Q: What does DD-PBE0 + transition-state theory with r2SCAN prefactors give for an O vacancy in amorphous In-Zn oxide (In:Zn = 1:2) (156-atom sample no. 7) (remark: a learned potential made the glass; not checked against measurements; the highest saddle's energy is only estimated)?
A: The Ea of defect diffusion in charge state +2, 100–400 °C is 1.15 eV and the common logarithm of the pre-exponential diffusion constant D₀ in cm² s⁻¹, charge state +2, 100 to 400 °C is -1.5.

Task: estimate the HSE06 + transition-state theory with r2SCAN prefactors result for oxygen vacancy (V_O) in a-InGaZnO4 (averaged over samples) (remark: a learned potential made the glass; not checked against measurements).
Answer: Ea of defect diffusion in charge state +2, 100–400 °C 1.38 eV

Q: What does r2SCAN + transition-state theory give for an O vacancy in amorphous In-Ga-Zn oxide (In:Ga:Zn = 1:1:2) (162-atom sample no. 6) (remark: a learned potential made the glass; not checked against measurements)?
A: The Ea of defect diffusion in charge state +2, 100–400 °C is 1.23 eV and the common logarithm of the pre-exponential diffusion constant D₀ in cm² s⁻¹, charge state +2, 100 to 400 °C is -1.4.

Task: estimate the HSE06 + transition-state theory with r2SCAN prefactors result for H interstitial in 1:3:2 (In:Ga:Zn) amorphous In-Ga-Zn oxide (structure 4, 168 atoms per cell) (remark: a learned potential made the glass; the activation energy is too high, to judge by measurements).
Answer: Ea of defect diffusion in charge state +1, 100–400 °C 1.25 eV and common logarithm of the pre-exponential diffusion constant D₀ in cm² s⁻¹, charge state +1, 100 to 400 °C -1.4

Task: estimate the HSE06 (relaxed in HSE06) + transition-state theory with r2SCAN prefactors result for an O vacancy in amorphous Ga-Zn oxide (Ga:Zn = 1:5) (150-atom sample no. 2) (remark: a learned potential made the glass; not checked against measurements).
Answer: Ea of defect diffusion in charge state +2, 100–400 °C 1.74 eV and common logarithm of the pre-exponential diffusion constant D₀ in cm² s⁻¹, charge state +2, 100 to 400 °C -0.9

Task: estimate the HISS + transition-state theory with r2SCAN prefactors result for H interstitial in 4:2:3 (In:Ga:Zn) amorphous In-Ga-Zn oxide (structure 1, 168 atoms per cell) (remark: a learned potential made the glass; the activation energy is too high, to judge by measurements; the highest saddle's energy is only estimated).
Answer: Ea of defect diffusion in charge state +1, 100–400 °C 1.67 eV and common logarithm of the pre-exponential diffusion constant D₀ in cm² s⁻¹, charge state +1, 100 to 400 °C -0.2

Q: What does r2SCAN + transition-state theory give for oxygen vacancy in amorphous Ga–Zn–O (Ga:Zn = 5:1) (structure 4, 174 atoms per cell) (remark: a learned potential made the glass; not checked against measurements)?
A: The Ea of defect diffusion in charge state +2, 100–400 °C is 1.47 eV and the common logarithm of the pre-exponential diffusion constant D₀ in cm² s⁻¹, charge state +2, 100 to 400 °C is -1.3.

Q: What does HISS + transition-state theory with r2SCAN prefactors give for oxygen vacancy in amorphous In–Ga–Zn–O (In:Ga:Zn = 1:1:4) (structure 6, 156 atoms per cell) (remark: a learned potential made the glass; not checked against measurements; corrected for the glass's own relaxation)?
A: The Ea of defect diffusion in charge state +2, 100–400 °C is 1.94 eV and the common logarithm of the pre-exponential diffusion constant D₀ in cm² s⁻¹, charge state +2, 100 to 400 °C is -2.0.

Q: What does HISS + transition-state theory with r2SCAN prefactors give for hydrogen interstitial (H_i) in amorphous In-Zn oxide with In:Zn = 1:1 (structure 3, 162 atoms per cell) (remark: a learned potential made the glass; the activation energy is too high, to judge by measurements)?
A: The Ea of defect diffusion in charge state +1, 100–400 °C is 1.23 eV and the common logarithm of the pre-exponential diffusion constant D₀ in cm² s⁻¹, charge state +1, 100 to 400 °C is -0.8.

Task: estimate the HSE06 + transition-state theory with r2SCAN prefactors result for interstitial H in amorphous In-Ga-Zn oxide (In:Ga:Zn = 10:1:1) (177-atom sample no. 3) (remark: a learned potential made the glass; the activation energy is too high, to judge by measurements).
Answer: Ea of defect diffusion in charge state +1, 100–400 °C 1.25 eV and common logarithm of the pre-exponential diffusion constant D₀ in cm² s⁻¹, charge state +1, 100 to 400 °C -1.1

Q: What does DD-PBE0 + transition-state theory with r2SCAN prefactors give for interstitial H in amorphous Ga-Zn oxide (Ga:Zn = 2:1) (168-atom sample no. 8) (remark: a learned potential made the glass; the activation energy is too high, to judge by measurements)?
A: The Ea of defect diffusion in charge state +1, 100–400 °C is 1.23 eV and the common logarithm of the pre-exponential diffusion constant D₀ in cm² s⁻¹, charge state +1, 100 to 400 °C is -1.9.

Task: estimate the HSE06 + transition-state theory with r2SCAN prefactors result for oxygen vacancy in amorphous In–Ga–Zn–O (In:Ga:Zn = 2:3:1) (structure 4, 174 atoms per cell) (remark: a learned potential made the glass; not checked against measurements; corrected for the glass's own relaxation).
Answer: Ea of defect diffusion in charge state +2, 100–400 °C 1.21 eV and common logarithm of the pre-exponential diffusion constant D₀ in cm² s⁻¹, charge state +2, 100 to 400 °C -0.8

Q: What does HSE06 + transition-state theory with r2SCAN prefactors give for oxygen vacancy in amorphous In–Ga–Zn–O (In:Ga:Zn = 5:1:6) (structure 3, 162 atoms per cell) (remark: a learned potential made the glass; not checked against measurements; the highest saddle's energy is only estimated; corrected for the glass's own relaxation)?
A: The Ea of defect diffusion in charge state +2, 100–400 °C is 1.45 eV and the common logarithm of the pre-exponential diffusion constant D₀ in cm² s⁻¹, charge state +2, 100 to 400 °C is -2.8.

Task: estimate the r2SCAN + transition-state theory result for oxygen vacancy in amorphous In–Ga–Zn–O (In:Ga:Zn = 1:3:6) (structure 6, 154 atoms per cell) (remark: a learned potential made the glass; not checked against measurements; corrected for the glass's own relaxation).
Answer: Ea of defect diffusion in charge state +2, 100–400 °C 1.38 eV and common logarithm of the pre-exponential diffusion constant D₀ in cm² s⁻¹, charge state +2, 100 to 400 °C -3.0

Q: What does HSE06 (relaxed in HSE06) + transition-state theory with r2SCAN prefactors give for interstitial H in amorphous In-Zn oxide (In:Zn = 2:1) (168-atom sample no. 2) (remark: a learned potential made the glass; the activation energy is too high, to judge by measurements)?
A: The Ea of defect diffusion in charge state +1, 100–400 °C is 1.36 eV and the common logarithm of the pre-exponential diffusion constant D₀ in cm² s⁻¹, charge state +1, 100 to 400 °C is -0.7.

Q: What does HSE06 + transition-state theory with r2SCAN prefactors give for H interstitial in 2:1:3 (In:Ga:Zn) amorphous In-Ga-Zn oxide (structure 7, 162 atoms per cell) (remark: a learned potential made the glass; the activation energy is too high, to judge by measurements)?
A: The Ea of defect diffusion in charge state +1, 100–400 °C is 1.24 eV and the common logarithm of the pre-exponential diffusion constant D₀ in cm² s⁻¹, charge state +1, 100 to 400 °C is -1.4.

Q: What does r2SCAN + transition-state theory give for oxygen vacancy in amorphous In–Ga–Zn–O (In:Ga:Zn = 3:1:1) (structure 1, 168 atoms per cell) (remark: a learned potential made the glass; not checked against measurements)?
A: The Ea of defect diffusion in charge state +2, 100–400 °C is 1.25 eV and the common logarithm of the pre-exponential diffusion constant D₀ in cm² s⁻¹, charge state +2, 100 to 400 °C is -0.8.

Task: estimate the r2SCAN + transition-state theory result for an O vacancy in amorphous In-Ga oxide (In:Ga = 2:1) (mean over samples) (remark: a learned potential made the glass; not checked against measurements).
Answer: Ea of defect diffusion in charge state +2, 100–400 °C 1.24 eV

Task: estimate the HSE06 (relaxed in HSE06) + transition-state theory with r2SCAN prefactors result for interstitial H in amorphous In-Ga-Zn oxide (In:Ga:Zn = 2:1:1) (171-atom sample no. 3) (remark: a learned potential made the glass; the activation energy is too high, to judge by measurements).
Answer: Ea of defect diffusion in charge state +1, 100–400 °C 1.46 eV and common logarithm of the pre-exponential diffusion constant D₀ in cm² s⁻¹, charge state +1, 100 to 400 °C 0.0

Task: estimate the HSE06 + transition-state theory with r2SCAN prefactors result for interstitial H in amorphous In-Zn oxide (In:Zn = 1:5) (150-atom sample no. 1) (remark: a learned potential made the glass; the activation energy is too high, to judge by measurements).
Answer: Ea of defect diffusion in charge state +1, 100–400 °C 1.25 eV and common logarithm of the pre-exponential diffusion constant D₀ in cm² s⁻¹, charge state +1, 100 to 400 °C -0.9

Q: What does HSE06 + transition-state theory with r2SCAN prefactors give for interstitial H in amorphous In-Ga-Zn oxide (In:Ga:Zn = 4:1:1) (174-atom sample no. 1) (remark: a learned potential made the glass; the activation energy is too high, to judge by measurements)?
A: The Ea of defect diffusion in charge state +1, 100–400 °C is 1.56 eV and the common logarithm of the pre-exponential diffusion constant D₀ in cm² s⁻¹, charge state +1, 100 to 400 °C is -1.1.

Task: estimate the HSE06 (relaxed in HSE06) + transition-state theory with r2SCAN prefactors result for H interstitial in 5:1:3 (In:Ga:Zn) amorphous In-Ga-Zn oxide (averaged over samples) (remark: a learned potential made the glass; the activation energy is too high, to judge by measurements).
Answer: Ea of defect diffusion in charge state +1, 100–400 °C 1.37 eV

Q: What does r2SCAN + transition-state theory give for H interstitial in 3:1:2 (In:Ga:Zn) amorphous In-Ga-Zn oxide (structure 3, 168 atoms per cell) (remark: a learned potential made the glass; the activation energy is too high, to judge by measurements; corrected for the glass's own relaxation)?
A: The Ea of defect diffusion in charge state +1, 100–400 °C is 1.19 eV and the common logarithm of the pre-exponential diffusion constant D₀ in cm² s⁻¹, charge state +1, 100 to 400 °C is -2.7.

Q: What does HISS + transition-state theory with r2SCAN prefactors give for oxygen vacancy in amorphous In–Ga–O (In:Ga = 1:2) (structure 1, 180 atoms per cell) (remark: a learned potential made the glass; not checked against measurements; a lower path may be missing)?
A: The Ea of defect diffusion in charge state +2, 100–400 °C is 1.63 eV and the common logarithm of the pre-exponential diffusion constant D₀ in cm² s⁻¹, charge state +2, 100 to 400 °C is 0.4.

Q: What does DD-PBE0 + transition-state theory with r2SCAN prefactors give for hydrogen interstitial (H_i) in amorphous In-Zn oxide with In:Zn = 1:3 (structure 1, 153 atoms per cell) (remark: a learned potential made the glass; the activation energy is too high, to judge by measurements)?
A: The Ea of defect diffusion in charge state +1, 100–400 °C is 1.13 eV and the common logarithm of the pre-exponential diffusion constant D₀ in cm² s⁻¹, charge state +1, 100 to 400 °C is -1.4.

Q: What does HSE06 + transition-state theory with r2SCAN prefactors give for hydrogen interstitial (H_i) in amorphous In-Ga oxide with In:Ga = 1:1 (averaged over samples) (remark: a learned potential made the glass; the activation energy is too high, to judge by measurements)?
A: The Ea of defect diffusion in charge state +1, 100–400 °C is 1.43 eV.

Task: estimate the HISS + transition-state theory with r2SCAN prefactors result for an O vacancy in amorphous In2O3 (180-atom sample no. 5) (remark: a learned potential made the glass; not checked against measurements).
Answer: Ea of defect diffusion in charge state +2, 100–400 °C 1.32 eV and common logarithm of the pre-exponential diffusion constant D₀ in cm² s⁻¹, charge state +2, 100 to 400 °C -0.5

Q: What does DD-PBE0 + transition-state theory with r2SCAN prefactors give for interstitial H in amorphous In-Ga-Zn oxide (In:Ga:Zn = 1:4:1) (174-atom sample no. 4) (remark: a learned potential made the glass; the activation energy is too high, to judge by measurements)?
A: The Ea of defect diffusion in charge state +1, 100–400 °C is 1.57 eV and the common logarithm of the pre-exponential diffusion constant D₀ in cm² s⁻¹, charge state +1, 100 to 400 °C is -1.9.

Task: estimate the HSE06 + transition-state theory with r2SCAN prefactors result for H interstitial in 2:2:1 (In:Ga:Zn) amorphous In-Ga-Zn oxide (structure 4, 168 atoms per cell) (remark: a learned potential made the glass; the activation energy is too high, to judge by measurements).
Answer: Ea of defect diffusion in charge state +1, 100–400 °C 1.20 eV and common logarithm of the pre-exponential diffusion constant D₀ in cm² s⁻¹, charge state +1, 100 to 400 °C -2.3